At the PBEsol level, a neutral Y-site vacancy (14-fold site) in Y₅Ag₂In (No. 140) (32-atom simulation cell) shows a mean density of states in a window of roughly ±0.4 eV centred on E_F of 1.240 states/eV per atom.
At the BEEF-vdW level, Co₂NiCuAl₄ (No. 123) shows a mean density of states in a window of roughly ±0.4 eV centred on E_F of 0.490 states/eV per atom, a spin polarization around the Fermi energy of -12.81 % and a maximum atom-resolved spin moment of 0.553 μ_B.
According to BEEF-vdW, A15 Nb3Al (Pm-3n) has a mean density of states in a window of roughly ±0.4 eV centred on E_F of 1.289 states/eV per atom.
At the PBEsol level, a neutral native Ge interstitial in Sr₂Au₄ZnGe₃ (No. 115) (30-atom simulation cell) shows a mean density of states in a window of roughly ±0.4 eV centred on E_F of 0.360 states/eV per atom.
At the HSE06 level, Ni substituting for Cu in CoCu2Al4 (C2/m) (1 in 10) shows a mean density of states in a window of roughly ±0.4 eV centred on E_F of 0.319 states/eV per atom.
At the WC level, MoPt (No. 51) shows a mean density of states in a window of roughly ±0.4 eV centred on E_F of 0.694 states/eV per atom.
At the r2SCAN+D3(BJ)-ATM level, YGa₃Al₂ (No. 164) shows a mean density of states in a window of roughly ±0.4 eV centred on E_F of 0.219 states/eV per atom.
According to r2SCAN, a neutral Co-site vacancy in MnIr₂Co (No. 123) (32-atom simulation cell) has a mean density of states in a window of roughly ±0.4 eV centred on E_F of 0.985 states/eV per atom, a spin polarization around the Fermi energy of 8.85 %, a total spin moment per cell of 42.34 μ_B and a maximum atom-resolved spin moment of 3.475 μ_B.
According to HISS, Ca₂Ir₄ZnP₃ (No. 115) has a mean density of states in a window of roughly ±0.4 eV centred on E_F of 0.294 states/eV per atom.
At the LDA level, a Co dopant on an Ir site in L12 NbIr₃ (Co doping level: 16.7%) shows a mean density of states in a window of roughly ±0.4 eV centred on E_F of 0.583 states/eV per atom.
According to PBEsol, SrInN (No. 129) has a mean density of states in a window of roughly ±0.4 eV centred on E_F of 0.168 states/eV per atom.
According to PBEsol, ScCoFeSi₂ (No. 119) has a mean density of states in a window of roughly ±0.4 eV centred on E_F of 0.650 states/eV per atom.